Computed values

We ran B3LYP+D3(BJ) on Zn$_4$MgSSe$_4$ in R3m, No. 160 and found that its calculated maximum bandgap in the neighbourhood of the Fermi energy is 2.895 eV and its calculated HOMO-LUMO energy gap ΔE$_{HL}$ is 2.895 eV.
We ran PBE0@PBE on a neutral Se self-interstitial in In$_2$SeS in R3m, No. 160 (simulation box of 28 atoms) and found that its calculated maximum bandgap in the neighbourhood of the Fermi energy is 2.086 eV and its calculated HOMO-LUMO energy gap ΔE$_{HL}$ is 2.086 eV.
When Cd at the Na position (4-fold site) in PbNa$_6$O$_5$ in I4mm, No. 107 (dopant: Cd, 16.7%) is calculated with PBE+D3(BJ), the calculated maximum bandgap in the neighbourhood of the Fermi energy is 0.863 eV and the calculated HOMO-LUMO energy gap ΔE$_{HL}$ is 0.000 eV.
We ran PBEsol+D3 on a neutral B vacancy defect in AlBN$_2$ in P3m1, No. 156 (biaxially strained by -1% in the (0001) plane, cell of 36 atoms) (remark: doubtful: the moment doesn't fit the electron count, so bands are partly filled on this k-mesh) and found that its calculated maximum bandgap in the neighbourhood of the Fermi energy is 3.584 eV and its calculated HOMO-LUMO energy gap ΔE$_{HL}$ is 0.000 eV.
When Zn substituting for Cu (site 1 of 2) in Cu2SnS3 in Cc (25% Zn) is calculated with DFT-PBE, the calculated maximum bandgap in the neighbourhood of the Fermi energy is 0.209 eV and the calculated HOMO-LUMO energy gap ΔE$_{HL}$ is 0.000 eV.
When SnGeO$_4$ in Cmmm, No. 65 is calculated with DFT-HSE06, the calculated maximum bandgap in the neighbourhood of the Fermi energy is 2.826 eV and the calculated HOMO-LUMO energy gap ΔE$_{HL}$ is 2.826 eV.
Measurements on undoped AlN (wurtzite, P63mc) find a band gap of 6.2 eV (298 K). When Sn at the Al position in AlN (1 out of 18) is calculated with DFT-PBEsol, the calculated maximum bandgap in the neighbourhood of the Fermi energy is 2.911 eV and the calculated HOMO-LUMO energy gap ΔE$_{HL}$ is 0.000 eV.
We ran DFT-PBEsol on Re at the Ta position in NbTaLi$_2$O$_6$ in R3, No. 146 (1 out of 4) and found that its calculated maximum bandgap in the neighbourhood of the Fermi energy is 1.910 eV and its calculated HOMO-LUMO energy gap ΔE$_{HL}$ is 0.000 eV.
When Sb at the Ti position (site 1 of 2) in TaTi$_2$LaO$_8$ in I$\bar{4}$m2, No. 119 (1 out of 6) is calculated with DFT-r2SCAN (remark: doubtful: the moment doesn't fit the electron count, so bands are partly filled on this k-mesh), the calculated maximum bandgap in the neighbourhood of the Fermi energy is 1.141 eV and the calculated HOMO-LUMO energy gap ΔE$_{HL}$ is 0.000 eV.
As measured, TiSrO3 (Pm-3m) has a band gap of 3.25 eV (cubic perovskite). When cubic TiSrO$_3$ in Pm$\bar{3}$m, No. 221 is calculated with B3LYP, the calculated maximum bandgap in the neighbourhood of the Fermi energy is 3.582 eV and the calculated HOMO-LUMO energy gap ΔE$_{HL}$ is 3.582 eV.
We ran HSE06@PBE on GeSi3O8 in Cmmm and found that its calculated maximum bandgap in the neighbourhood of the Fermi energy is 5.937 eV and its calculated HOMO-LUMO energy gap ΔE$_{HL}$ is 5.937 eV.
We ran DFT-PBE on a neutral Mo antisite on the Se site in a sheet of MoSe$_2$ (with -1% equibiaxial in-plane strain applied to a 36-atom cell) and found that its calculated maximum bandgap in the neighbourhood of the Fermi energy is 0.514 eV and its calculated HOMO-LUMO energy gap ΔE$_{HL}$ is 0.242 eV.